Within PBEsol, F6NO2Pt in Cmmm, #65 is found to have an electronic density of states near the Fermi level (within about 0.2 eV) of 0.704 states/eV per atom, a spin polarization near EF of -67.97 % and a maximum atom-resolved spin moment of 0.415 μ_B.
Within BEEF-vdW, the scandium molybdenum boride ScMo2B4 in Immm, #71 is found to have an electronic density of states near the Fermi level (within about 0.2 eV) of 0.250 states/eV per atom.
Cu2GeLa2Sn in P-6m2, #187 was studied in HSE06 (remark: doubtful: the average over energy may be far from the value at the Fermi level itself, and can even change the other way), where its electronic density of states near the Fermi level (within about 0.2 eV) equals 0.210 states/eV per atom.
Within PBEsol, C3CrSiTa in P3m1, #156 (on the lattice of TaMoSiC3) is found to have an electronic density of states near the Fermi level (within about 0.2 eV) of 0.458 states/eV per atom, a spin polarization near EF of 43.93 % and a maximum atom-resolved spin moment of 1.505 μ_B.
Within r2SCAN+SOC, the Ta-Au compound Ta4Au in Fmmm, #69 (-1% biaxial strain in the (010) plane) is found to have an electronic density of states near the Fermi level (within about 0.2 eV) of 0.868 states/eV per atom.
hcp Fe in P63/mmc, #194 (+1.5% shear strain between [0001] and [1-100]) was studied in r2SCAN, where its electronic density of states near the Fermi level (within about 0.2 eV) equals 1.151 states/eV per atom, its average vF equals 3.814 10⁵ m/s, its E_strained − E_unstrained equals 1.258 meV per atom and its shear stress equals 2.739 GPa.
Within optB88-vdW, C2PSTa4 in P-6m2, #187 (on the lattice of V4C2PS) is found to have an electronic density of states near the Fermi level (within about 0.2 eV) of 0.328 states/eV per atom.
the hafnium zirconium titanium telluride HfZrTiTe6 in P3m1, #156 was studied in optB88-vdW, where its electronic density of states near the Fermi level (within about 0.2 eV) equals 0.359 states/eV per atom.
quaternary Heusler CoMnNiSn was studied in HISS, where its electronic density of states near the Fermi level (within about 0.2 eV) equals 0.170 states/eV per atom, its spin polarization near EF equals 34.46 % and its maximum atom-resolved spin moment equals 4.254 μ_B.
the Ni-Au-Cd compound Ni2AuCd in P4/mmm, #123 (-1% uniaxial strain along [100]) was studied in WC, where its electronic density of states near the Fermi level (within about 0.2 eV) equals 1.072 states/eV per atom and its average vF equals 2.712 10⁵ m/s.
Within mBEEF, C2N2Nb3V in Pmm2, #25 is found to have an electronic density of states near the Fermi level (within about 0.2 eV) of 0.459 states/eV per atom.
the Pd-Cu-Ga compound PdCuGa2 in Fm-3m, #225 was studied in AM05, where its electronic density of states near the Fermi level (within about 0.2 eV) equals 0.220 states/eV per atom and its average vF equals 11.43 10⁵ m/s.